DFT results

Crystal; Space group; Theory; Result
Co6P7O24; P21/m; r2SCAN+U; "average QTAIM charge of Co 1.57 e; average QTAIM charge of P 3.89 e; average QTAIM charge of O -1.53 e"
C12H28Cs2MgN12O22; P-1; r2SCAN+rVV10; "average QTAIM charge of Cs 0.92 e; average QTAIM charge of Mg 1.78 e; average QTAIM charge of C 1.97 e; average QTAIM charge of O -1.28 e; average QTAIM charge of N -1.34 e; average QTAIM charge of H 0.60 e"
CsK2PdF5; P4/mbm; r2SCAN meta-GGA; "average QTAIM charge of Cs 0.90 e; average QTAIM charge of K 0.89 e; average QTAIM charge of Pd 1.04 e; average QTAIM charge of F -0.74 e"
C14H9ClN2O2; P21; r2SCAN+rVV10; "average QTAIM charge of C 0.20 e; average QTAIM charge of H 0.14 e; average QTAIM charge of O -1.00 e; average QTAIM charge of N -0.93 e; average QTAIM charge of Cl -0.24 e"